At the r²SCAN+rVV10 level, the ligand transfer F* + HI → I* + HF, which hands I to the added Zr atom (originally bonded to 6 F) on β-phase ZrF<sub>4</sub>(100) with a single added ZrF<sub>4</sub> unit (1.54 nm² supercell) shows a length of the newly formed I-Zr bond in the product of 2.73 angstrom.